Calculated properties

We ran PBEsol + Landauer transport on Co at the coherent twin boundary of a Σ3 (111)[1-10] symmetric tilt bicrystal of fcc Rh (on Rh sites, solute coverage 1.33 atoms/nm²) (remark: the same calculation in r2SCAN missed its lab check on pure metals' clean boundaries; what a magnetic solute adds depends strongly on the functional; may not be converged) and found that its AR_↑ is 0.256 fΩ m² and its specific resistance of the spin-down channel is 0.191 fΩ m². When the L10 TiAl(101) / 7.2 F atoms per nm² / L10 TiAl(101) junction (stacking from bottom to top, close-packed rows parallel, leads aligned) is calculated with PBEsol + Landauer transport (remark: the same calculation in r2SCAN missed its lab check on sharp joins of pure metals; an idealized interface; its magnetic state is unsure), the AR_↑ is 4.98 fΩ m² and the specific resistance of the spin-down channel is 4.98 fΩ m². When Co substituting for Ru at the Σ9 (221)[1-10] symmetric tilt grain boundary in CsCl-type RuAl (3.75 solute atoms per nm²) is calculated with PBEsol + Landauer transport (remark: the same calculation in r2SCAN missed its lab check on pure metals' clean boundaries; the functionals differ widely on the added resistance; what a magnetic solute adds depends strongly on the functional; the functionals differ on the solute's moment; may not be converged), the AR_↑ is 2.22 fΩ m² and the specific resistance of the spin-down channel is 1.69 fΩ m². We ran PBEsol + Landauer transport on Mn substituting for Ni at the Σ9 (221)[1-10] symmetric tilt grain boundary in CsCl-type NiAl (4.06 solute atoms per nm²) (remark: the same calculation in r2SCAN missed its lab check on pure metals' clean boundaries; a lower structure may exist; the functionals differ widely on the added resistance; what a magnetic solute adds depends strongly on the functional; may not be converged) and found that its AR_↑ is 2.03 fΩ m² and its specific resistance of the spin-down channel is 2.53 fΩ m². We ran r2SCAN + Landauer transport on the Co-containing symmetric tilt CSL boundary Σ13 (510)[001] in fcc-Cu (on Cu sites, solute coverage 1.02 atoms/nm²) (remark: this method missed its lab check on pure metals' clean boundaries; the functionals differ widely on the added resistance; what a magnetic solute adds depends strongly on the functional; may not be converged) and found that its AR_↑ is 0.226 fΩ m² and its specific resistance of the spin-down channel is 0.246 fΩ m². When Mn substituting for Si at the Σ9 (221)[1-10] symmetric tilt grain boundary of fluorite CoSi₂ (boundary loaded with 0.79 solute atoms per nm²) is calculated with LDA + Landauer transport (remark: the same calculation in r2SCAN missed its lab check on pure metals' clean boundaries; what a magnetic solute adds depends strongly on the functional; the functionals differ on the solute's moment; may not be converged; its magnetic state is unsure), the AR_↑ is 5.29 fΩ m² and the specific resistance of the spin-down channel is 5.29 fΩ m². We ran PBEsol + Landauer transport on the interface between bcc V(110) and hcp Ru(0001) (stack given from the bottom up, maximum strain 2.5%, parallel close-packed rows) (remark: the same calculation in r2SCAN missed its lab check; an idealized interface; its magnetic state is unsure) and found that its AR_↑ is 1.12 fΩ m² and its specific resistance of the spin-down channel is 1.12 fΩ m². We ran r2SCAN + Landauer transport on Mn replacing Sc at the Σ = 11 (113)[1-10] symmetrical tilt grain boundary in Cu3Au-type Al₃Sc (boundary loaded with 1.81 solute atoms per nm²) (remark: this method missed its lab check on pure metals' clean boundaries; what a magnetic solute adds depends strongly on the functional; may not be converged) and found that its AR_↑ is 3.34 fΩ m² and its specific resistance of the spin-down channel is 3.37 fΩ m². We ran r2SCAN + Landauer transport on Mn substituting for Ni at the (011) twin boundary in MnP-type NiSi (3.01 solute atoms per nm²) (remark: this method missed its lab check on pure metals' clean boundaries; the functionals differ widely on the added resistance; what a magnetic solute adds depends strongly on the functional; the functionals differ on the solute's moment; may not be converged) and found that its AR_↑ is 4.57 fΩ m² and its specific resistance of the spin-down channel is 4.11 fΩ m². When Mn at the Σ7 (321) symmetric tilt boundary with a [-111] tilt axis in bcc molybdenum (on Mo sites, solute coverage 2.69 atoms/nm²) is calculated with r2SCAN + Landauer transport (remark: this method missed its lab check on pure metals' clean boundaries; the solute changed the boundary's structure; the functionals differ widely on the added resistance; what a magnetic solute adds depends strongly on the functional; the functionals differ on the solute's moment; may not be converged), the AR_↑ is 1.89 fΩ m² and the specific resistance of the spin-down channel is 1.89 fΩ m². We ran r2SCAN + Landauer transport on the Σ9 (114) twin boundary in B20 CoSi (remark: this method missed its lab check on pure metals' clean boundaries; sensitive to the cell, as the crystal has few channels; may not be converged) and found that its AR_↑ is 81.7 fΩ m² and its specific resistance of the spin-down channel is 95.0 fΩ m². We ran r2SCAN + Landauer transport on Mn substituting for Al at the Σ5 (310)[001] symmetric tilt grain boundary in θ-CuAl2 (1.1 solute atoms per nm²) (remark: this method missed its lab check on pure metals' clean boundaries; may include another fault beside the boundary; what a magnetic solute adds depends strongly on the functional; may not be converged) and found that its AR_↑ is 1.14 fΩ m² and its specific resistance of the spin-down channel is 1.15 fΩ m².